DFT (r2SCAN) gives W on Ga's site near the interface of amorphous HfO2 on amorphous InGa3Zn2O8 (0.9 Å into the amorphous InGa3Zn2O8 from interface 2, at a site bonded to 4 O) (remark: one site in one model; one charge is only metastable; the glass itself may hold the carrier; includes a wider rearrangement of the stack; not converged with the cell's size) a transition level above valence band of amorphous InGa3Zn2O8 (+3/+2) of 2.02 eV.
TASK predicts that Cl interstitial near the amorphous Al₂O₃/amorphous InGa₃Zn₂O₈ interface (1.3 Å from interface 2 inside amorphous InGa₃Zn₂O₈, coordinated by 1 Ga + 1 In + 1 Zn in the +1 charge state and by 1 Ga + 1 Zn in the -1 state) (remark: one site in one model; one charge is only metastable; the glass itself may hold the carrier; includes a wider rearrangement of the stack; the defect moves or rebonds away from this site; the same calculation in HSE06 missed its lab check) has a transition level above valence band of amorphous InGa3Zn2O8 (0/-1) of -0.01 eV.